DFT results

Formula, Case, Method, Remark, Calculated mean energy of the second-lowest majority-spin Mn d level in the gap (above the valence band edge) [eV], Calculated bottom of the second-lowest majority-spin Mn d level in the gap (above the valence band edge) [eV], Calculated top of the second-lowest majority-spin Mn d level in the gap (above the valence band edge) [eV], Filling of the second-lowest majority-spin Mn d level in the gap [%], Share on Mn of the second-lowest majority-spin Mn d level in the gap [%]
"Zn-site-doped ZnO (P63mc, [Mn]/([Mn]+[Zn]) = 6.25%, N_Mn = 2.6×10²¹ cm⁻³)", "periodic array of neutral dopants, at the undoped r2SCAN lattice, no spin-orbit coupling", r2SCAN, not checked against measurements; the valence band edge is ill-defined, 0.86, 0.58, 1.13, 100, 68